Calculated properties

r²SCAN run on NbV₄Pt₅ intermetallic (space group P4/mmm), Au_Pt defect (site 3 of 3), 20% Au finished: density of states within about 0.4 eV of the Fermi level = 0.825 states/eV per atom
PET-OMat-S (machine-learned potential) run on Ba₆Pt₂Au intermetallic (space group P3̄1m), Va_Pt⁰ defect, 27-atom cell, from the pure elements finished: formation energy = 1.8 eV